Computed values

formula  space group  method  osmium 5d occupation number per atom  osmium 5d band centre (filled states only, valence band top at zero) [eV]  iodine 5p occupation number per atom  iodine 5p band centre (filled states only, valence band top at zero) [eV]  oxygen 2p occupation number per atom  oxygen 2p band centre (filled states only, valence band top at zero) [eV]
Ca2OsIO6  C2/m, No. 12  r2SCAN  4.8  -6.11  4.4  -2.74  4.9  -3.65